First-principles data

| Crystal | Space group | System | Method | d(N–Nb) at the defect [Å] | net spin magnetic moment [Bohr magnetons] |
|---|---|---|---|---|---|
| rutile tin dioxide | #136 | N_O-Nb_Sn associate, charge 0, Cs symmetry | r2SCAN | 1.863 | 0 |